Calculated properties

We ran a mean-field microkinetic model on rev-vdW-DF2 (worse than guessing on published processes) on the Ru(acac)3/purge/O3/purge/H2/purge recipe for thermal ALD of Ru on Ru(0001) (doses: 10 Pa for 2 s then 100 Pa for 10 s then 100 Pa for 10 s, with 5 s purges, acac: acetylacetonate) (remark: this model missed its lab check; the model has no sink for the precursor's carbon, so any that stays limits growth; self-limited growth) and found that its net growth per cycle of ruthenium at a deposition temperature of 200 °C is 1.1 atoms/nm², its net growth per cycle of ruthenium at a deposition temperature of 300 °C is 1.3 atoms/nm² and its net growth per cycle of ruthenium at a deposition temperature of 400 °C is 0.93 atoms/nm².